First-principles data

Task: estimate the HSE06+D3 result for tellurium disulfide (R-3m, No. 166) (-2% biaxial strain in the (0001) plane).
Answer: theoretical direct gap Eg,dir 1.185 eV, strain energy 7.627 meV per atom and average of the two in-plane principal stresses (tension taken as positive) -2.570 GPa

Task: estimate the HSE06 result for Sr2MgSb2 (Cmc21) (-1.6% uniaxial strain along [001]).
Answer: theoretical direct gap Eg,dir 1.586 eV, strain energy 0.724 meV per atom and uniaxial stress (+ tensile, − compressive) -0.415 GPa

Task: estimate the LDA result for HfSnS4 (P-3m1, No. 164).
Answer: theoretical direct gap Eg,dir 1.443 eV

Task: estimate the AM05 result for Pb2HgSeS2 (C2/c, No. 15) (remark: doubtful: the gap is so narrow that the bands may be crossed or inverted).
Answer: theoretical direct gap Eg,dir 0.404 eV